Computed values

1. La4P2Te [R-3m]: r2SCAN+rVV10 mean imaginary dielectric constant ε₂ due to interband transitions at wavelengths of 800 to 2500 nm 11